Calculated properties

Ru(EtCp)2 adsorbed on bare Ge(100), with buckled dimers (p(2×2)), coverage 0.78 × 10¹⁴ cm⁻², molecular state by r2SCAN+rVV10 (remark: partly dissociated, with a bond stretched by over 18%) -> net Bader charge of the adsorbate -0.20 e, change in vacuum level on adsorption -1.21 eV
ZrSiO4 (space group I41/amd), nearest-neighbor F_{O}–P_{Si} pair, charge +1, spin 1/2, about Cs symmetry, nucleus: O with 1 Si at 1.64 Å and 2 Zr at 2.15 to 2.29 Å, 2.79 Å from the atom with the most spin, mean of 2 alike by PBEsol on HSE06 geometries (remark: this charge is never the stable one) -> Fermi contact hyperfine coupling a_iso of ¹⁷O -19.7 MHz, A_dip(¹⁷O) (A∥ = A_iso + 2A_dip) -8.04 MHz, electric quadrupole interaction constant eQV_zz/h of O-17 -2.36 MHz, Voronoi spin population of the atom 0.056 electrons